Calculated properties

At the LAK on r²SCAN geometries level, an O atom (bonded to 3 Ga; 3.26 Å from the defect) at interstitial H (charge +1; as a hydroxyl; nearest metals Zn at 2.5 Å, Zn at 2.5 Å, Zn at 2.7 Å, Zn at 2.9 Å and Zn at 3.2 Å) in amorphous Ga-Zn-O with Ga:Zn = 1:2 (remark: such values missed their lab check; a learned potential made the glass; includes a lasting rearrangement of the glass) shows a quadrupole coupling C_Q of ¹⁷O of 4.78 MHz.